Calculated properties

RPBE//rev-vdW-DF2 run on CH3CH2CHCH2 on Ru(0001) (remark: the same calculation in rev-vdW-DF2 missed its lab check) finished: adsorption energy (negative if bound) = -0.28 eV, formation energy (against CH4(g) and H2(g)) = 3.55 eV
transition-state theory on optB88-vdW//r²SCAN+rVV10 run on amorphous WO3 surface bearing 4.1 OH groups per square nanometer, a model of the native oxide on W metal, tricarbonyl(trimethylenemethane)ruthenium adsorbed on a full inhibitor layer of butylphosphonic acid (bound by BuPO3H2 + OH* → PC4H10O3* + H2O; 1.4 per nm²), 1.46 nm² slab cell, gas phase at 10 Pa (remark: not checked against measurements; one patch of a glass that a learned potential made; with estimated vibrations) finished: log10 of the equilibrium fractional coverage by the intact molecule, ignoring reactions (250 °C) = -5.2
DFT-r2SCAN run on amorphous indium gallium zinc oxide with an atomic ratio of In:Ga:Zn = 4:2:3, O atom (bonded to 2 In, 1 Ga and 1 Zn at 1.83 to 2.33 Å), quenched structure 3, no defects (remark: such values missed their lab check; a learned potential made the glass) finished: quadrupole coupling C_Q of ¹⁷O = -3.78 MHz, field-gradient asymmetry η = 0.22
rev-vdW-DF2//r²SCAN+rVV10 run on 1,3-dimethylimidazol-2-ylidene adsorbed on amorphous SiO2 with 4.1 F per nm², coverage 0.69 × 10¹⁴ cm⁻², molecular state (remark: not checked against measurements; one small patch, and a learned potential made the glass; the surface is metastable, as it has a lower form) finished: adsorption energy (negative if bound) = -1.42 eV